amorphous In-Ga-Zn oxide (In:Ga:Zn = 1:3:2), O atom (bonded to 3 Ga and 1 Zn at 1.88 to 2.18 Å), defect-free, quenched sample 7; r2SCAN (remark: such values missed their lab check; a learned potential made the glass); quadrupole coupling C_Q of ¹⁷O: -1.90 MHz; field-gradient asymmetry η: 0.17